Formula  Space group  Theory  Intrinsic resistivity at 300 K [μΩ-cm]  expt.
SrCu4P3  P4/mmm  r2SCAN  21.3  -
NbAu2  P6/mmm  PBEsol  15.3  -
Tl2Sb  P-62m  r2SCAN  154.9  -
B2 FeTi  -  PBEsol  7.1  resistivity 16.7 μΩ cm (CsCl type, 298 K, residual resistivity ratio 8)
tetragonal ZnCu₂Pd  P4/mmm, tetragonal  PBEsol  4.0  -
D022 Ni₃V  I4/mmm, tetragonal  PBEsol  13.8  -
LiYNi2As2  P-3m1  r2SCAN  20.8  -
orthorhombic Ga₂RhY  Cmcm, orthorhombic  PBEsol  48.6  -